Ag/Al(111) (single adatom, 1.5% biaxial compression) by r2SCAN+rVV10 → distance to the closest Al atom at the transition state for the easiest surface hop 2.52 Å, transition-state height above the clean surface's topmost atom, for the lowest-barrier hop 1.94 Å, adatom spin moment magnitude (Hirshfeld) at the lowest-barrier hopping saddle point 0.00 μB